Computed values

trigonal ScPd$_{2}$InGa$_{2}$ (#164) | r2SCAN meta-GGA | Im ε$_{inter}$ at ħω = 0.5 eV 94 | Im ε$_{inter}$ at ħω = 0.75 eV 36 | Im ε$_{inter}$ at ħω = 1 eV 20 | Im ε$_{inter}$ at ħω = 1.25 eV 19 | Im ε$_{inter}$ at ħω = 1.5 eV 23 | Im ε$_{inter}$ at ħω = 2 eV 13
monoclinic YBC (#12) | r2SCAN meta-GGA | mean atomic volume 14.1 Å^3/atom
orthorhombic Au$_{3}$Ga (#63) | r2SCAN meta-GGA | mean atomic volume 17.4 Å^3/atom
rhombohedral CsSmSe$_{2}$ (#166) | r²SCAN+rVV10 shifted to the HSE06 gap | n$_{⊥c}$ (λ = 589 nm) 2.48 | refractive index for 589 nm light polarised parallel to the c-axis 2.36
orthorhombic Hf$_{2}$PdSi$_{2}$ (#71) | r2SCAN meta-GGA | Pd quadrupolar coupling constant C$_{Q}$ (absolute value) 88.2 MHz | highest Pd NQR frequency 26.1 MHz | main component V$_{zz}$ of the EFG tensor at Si 3.39 ×10²¹ V/m² | Si-site field-gradient asymmetry parameter 0.25
orthorhombic SrMg$_{2}$Ga$_{4}$ (#71) | r2SCAN meta-GGA | Ga–Ga nearest-neighbor distance 2.49 angstrom | nearest-neighbour Mg–Ga distance 2.72 angstrom | nearest-neighbour Sr–Ga distance 3.30 angstrom
Ba2ZnSbSe5 (Cmc21) | r²SCAN+rVV10 | Sb 5p PDOS per atom integrated over occupied states 2.5 | Se 4p PDOS per atom integrated over occupied states 5.0 | occupied Se 4p band center relative to the Fermi level -1.95 eV
orthorhombic perovskite CaCoO$_{3}$ | r²SCAN+U | C$_{44}$ 81.0 GPa | C$_{55}$ 64.8 GPa | C$_{66}$ 78.9 GPa